DFT results

optB88-vdW run on CrB-type ScSi, (100) surface plane, 7.9 Å thick layer finished: electronic density of states near the Fermi level (within about 0.2 eV) = 0.956 states/eV per atom
r2SCAN run on AuPtBa2As2 (P-6m2) finished: electronic density of states near the Fermi level (within about 0.2 eV) = 0.299 states/eV per atom